Simulation summary

Cu7Au3 intermetallic [C2/m, No. 12], (310) face by r2SCAN => electron work function 4.73 eV
Ta3W2 intermetallic [I4/mmm, No. 139], (110) face by PBEsol => electron work function 4.84 eV
Sc5S6 [C2/m], (131) surface by r2SCAN+rVV10 => electron work function 3.17 eV
potassium lead phosphide KPbP [P6_3mc, No. 186], (10-10) face by r2SCAN+rVV10 => electron work function 2.80 eV